{"formula": "P6/mmm BaAg5(0001) on Pm-3m CuAu3(111)", "xc": "r2SCAN+rVV10", "separation work [J/m^2]": 2.36, "shortest nearest-neighbour distance across the interface [Å]": 2.79, "junction contact potential [eV]": -0.949}
{"formula": "monoclinic Al₂O₃ (100)/hexagonal K₃As (10-11) stack", "xc": "r2SCAN+rVV10", "separation work [J/m^2]": 0.433, "shortest nearest-neighbour distance across the interface [Å]": 2.69, "interfacial dipole energy [eV]": 1.47}
{"formula": "WC-type MoP (0001)/cubic MgAl₂O₄ (111) stack", "xc": "r2SCAN+rVV10", "remark": "this method failed a lab check: work of separation", "separation work [J/m^2]": 2.34}
{"formula": "cubic AgSbF₆ (100)/rhombohedral AgInO₂ (01-12) stack", "xc": "r2SCAN+rVV10", "separation work [J/m^2]": 0.728, "shortest nearest-neighbour distance across the interface [Å]": 2.35, "interfacial dipole energy [eV]": -0.0678}
{"formula": "I41/amd Mg2NF(001) on P4mm BaTiO3(100)", "xc": "r2SCAN+rVV10", "separation work [J/m^2]": 2.72, "shortest nearest-neighbour distance across the interface [Å]": 1.98, "interfacial dipole energy [eV]": -2.27}
{"formula": "α-Ta (110)/cubic Cu₃Au (111) stack, coincidence cell 4", "xc": "r2SCAN+rVV10", "separation work [J/m^2]": 3.93, "shortest nearest-neighbour distance across the interface [Å]": 2.59, "junction contact potential [eV]": 0.0802}
{"formula": "cubic BeSe (110)/1:2 ordered perovskite Ba₃MgNb₂O₉ (11-20) stack", "xc": "r2SCAN+rVV10", "separation work [J/m^2]": 0.838, "shortest nearest-neighbour distance across the interface [Å]": 1.51, "interfacial dipole energy [eV]": 1.34}
{"formula": "cubic MgAl₂O₄ (110)/tetragonal Ga₂AsP (100) [zincblende (110)] stack", "xc": "r2SCAN+rVV10", "separation work [J/m^2]": 1.16, "shortest nearest-neighbour distance across the interface [Å]": 1.93, "interfacial dipole energy [eV]": -1.16}
{"formula": "cubic CdTe (110)/cubic GaN (110) stack", "xc": "r2SCAN+rVV10", "separation work [J/m^2]": 0.853, "shortest nearest-neighbour distance across the interface [Å]": 2.27, "interfacial dipole energy [eV]": -0.243}
{"formula": "cubic ScB₁₂ (111)/D8m V₅Si₃ (101) stack", "xc": "r2SCAN+rVV10", "separation work [J/m^2]": 5.13, "shortest nearest-neighbour distance across the interface [Å]": 2.00, "junction contact potential [eV]": 1.55}
{"formula": "tetragonal ZnF₂ (101)/hexagonal WS₂ (0001) stack", "xc": "r2SCAN+rVV10", "separation work [J/m^2]": 0.338, "shortest nearest-neighbour distance across the interface [Å]": 2.86, "interfacial dipole energy [eV]": 0.444}
{"formula": "body-centered tetragonal In (101)/monoclinic Al₂O₃ (100) stack", "xc": "r2SCAN+rVV10", "remark": "this method failed a lab check: work of separation", "separation work [J/m^2]": 0.357}